Computed values

When trigonal AlB2Sb3 [P-3m1] is calculated with HSEsol, the calculated bandgap energy is 0.00 eV.
When ScInN2 [P4/mmm] (at 3 GPa) is calculated with DFT-PBEsol, the calculated bandgap energy is 0.46 eV.